Ir-In compound IrIn2 (Fddd, no. 70)
functional: GGA-PBEsol
density of states within about 0.4 eV of the Fermi energy: 0.547 states/eV per atom